DFT results

According to rev-vdW-DF2, ordered TiS₁.₅Se₀.₅ [#156] (+0.75% biaxial strain in the (0001) plane) has an E_strain of 0.790 meV/atom and a mean in-plane normal stress in the tension-positive convention of 1.074 GPa.
At the MEAM (force field) level, NiCu₃ intermetallic [#166] (+2% biaxial strain in the (0001) plane) shows an E_strain of 8.017 meV/atom and a mean in-plane normal stress in the tension-positive convention of 5.218 GPa.
At the PET-OMat-S+D3(BJ) (machine-learned potential) level, ordered Cd₀.₅Zn₀.₅S [#46] (-3% biaxial strain in the (100) plane) shows an E_strain of 13.10 meV/atom and a mean in-plane normal stress in the tension-positive convention of -3.115 GPa.
According to GFN1-xTB (tight binding), anatase titania [#141] (+2% biaxial strain in the (001) plane) has an E_strain of 5.226 meV/atom and a mean in-plane normal stress in the tension-positive convention of 4.080 GPa.
According to PET-OMAD-S (machine-learned potential), the scandium indium selenide ScInSe₃ [#119] (-1.5% biaxial strain in the (001) plane) has an E_strain of 4.320 meV/atom and a mean in-plane normal stress in the tension-positive convention of -1.836 GPa.
According to Tersoff (force field), orthorhombic tridymite (silicon dioxide) [#20] (+4.5% uniaxial strain along [010]) has an E_strain of 9.301 meV/atom and a σ (uniaxial, tension positive) of 4.469 GPa.
According to Stillinger-Weber (force field), ordered Cd₀.₂₅Zn₀.₇₅S₀.₇₅Se₀.₂₅ [#160] (-1.5% uniaxial strain along [0001]) has an E_strain of 1.678 meV/atom and a σ (uniaxial, tension positive) of -1.618 GPa.
According to PET-OMat-S+D3(BJ) (machine-learned potential), CdZnO2 [P3m1] (+1% uniaxial strain along [0001]) has an E_strain of 0.584 meV/atom and a σ (uniaxial, tension positive) of 1.303 GPa.
According to GGA-PBE, 33R-silicon carbide (+0.5% uniaxial strain along [1-100]) has an E_strain of 0.375 meV/atom and a σ (uniaxial, tension positive) of 2.274 GPa.
At the r2SCAN+rVV10 level, Au₄In₃Sn intermetallic [#25] (-3.6% uniaxial strain along [001], other dimensions held) (remark: doubtful) shows an E_strain of 12.45 meV/atom.
According to MACE-MPA-0 (machine-learned potential), ordered Ta₀.₅Nb₀.₅Co₂ [#164] (+1% biaxial strain in the (0001) plane) has an E_strain of 2.476 meV/atom and a mean in-plane normal stress in the tension-positive convention of 3.073 GPa.
According to PET-OMat-S (machine-learned potential), Ge₂N₂O [#36] (-1.6% biaxial strain in the (001) plane) has an E_strain of 3.130 meV/atom and a mean in-plane normal stress in the tension-positive convention of -2.586 GPa.
According to PBE+D3(BJ), trigonal Te [P3121] (-0.75% biaxial strain in the (0001) plane) has an E_strain of 0.513 meV/atom and a mean in-plane normal stress in the tension-positive convention of -0.325 GPa.
At the SevenNet-0 (machine-learned potential) level, the lithium iridium osmium oxide Li₂IrOsO₆ [#148] (-3% biaxial strain in the (0001) plane, other dimensions held) shows an E_strain of 16.80 meV/atom and a mean in-plane normal stress in the tension-positive convention of -9.414 GPa.
At the GGA-PBEsol level, elemental silver [#166] (+3% uniaxial strain along [1-100], other dimensions held) (remark: doubtful) shows an E_strain of 7.659 meV/atom.
At the revPBE level, ordered InAl₀.₅Ga₀.₅O₃ [#146] (-3% biaxial strain in the (0001) plane) shows an E_strain of 25.90 meV/atom and a mean in-plane normal stress in the tension-positive convention of -12.65 GPa.